{"formula": "Zn-doped anatase TiO2 with 1 Zn on the Ti sublattice and 2 H at interstitial sites per 16 f.u.", "case": "space group P1, fully optimized lattice, most stable atomic arrangement found", "xc": "r2SCAN+rVV10", "remark": "not checked against measurements", "ECN of Zn": 5.7, "largest zinc shift from the ideal position [Å]": 0.04, "largest oxygen shift from the ideal position [Å]": 0.52, "mean distance between hydrogen and its coordinating neighbours [Å]": 0.978, "shortest H bond length [Å]": 0.976, "ECN of H": 1}